Simulation summary

Te5S in C2 (temperature: 300, bands: hse06, carriers: holes, doping: 19) was studied in phonons at Γ and the response to a field (r²SCAN+rVV10), where its static dielectric constant used in AMSET equals 30.1 and its effective polar phonon frequency in energy units equals 14 meV. cubic AcAs in Fm-3m (temperature: 600, bands: hse06, carriers: electrons, doping: 19) was studied in phonons at Γ and the response to a field (r²SCAN+rVV10), where its static dielectric constant used in AMSET equals 39.7 and its effective polar phonon frequency in energy units equals 22 meV. Within phonons at Γ and the response to a field (r²SCAN+rVV10), TlInSe2 in R3m (temperature: 300, bands: hse06, carriers: electrons, doping: 19) is found to have a static dielectric constant used in AMSET of 32.0 and an effective polar phonon frequency in energy units of 19 meV. cubic Ag3Ge2Si3P6 in I-43m (temperature: 900, bands: hse06, carriers: holes, doping: 19) was studied in phonons at Γ and the response to a field (r²SCAN), where its static dielectric constant used in AMSET equals 18.5 and its effective polar phonon frequency in energy units equals 17 meV.